DFT results

* (101)-oriented α-cristobalite SiO$_{2}$ with a single-silanol surface concentration of 4.9 × 10¹⁴ cm⁻², surface O atom (bonded to H and Si, and to Hf of the adsorbate; level with the adsorbate-free surface's top heavy atom) beside the adsorbed product of the step Hf-O-H* + SiMe3(NMe2) → Hf-O-SiMe3* + HNMe2 (earlier: HfCl4 binds at O-H and loses Cl as HCl, then H2O replaces the grafted group's Cl with OH, releasing HCl (three times)), 0.61 nm⁻² coverage: HSE06 ΔSCF on r2SCAN+rVV10 geometries (remark: its lab check passed, but had no case like this; the product may have lower forms) O 1s XPS binding energy referred to the vacuum level of the surface before adsorption and calibrated to a single measured peak 539.60 eV, O 1s relative binding energy (substrate line set to zero) 1.64 eV